Within rev-vdW-DF2, Hf₆TaNbAl₄ (space group C2/m, #12) (remark: doubtful: it includes the strain energy of another functional's geometry) is found to have an excess enthalpy over a mechanical mixture of P3̄m1 Hf₃NbAl₂ and P3̄m1 Hf₃TaAl₂ of 0.052 meV per atom.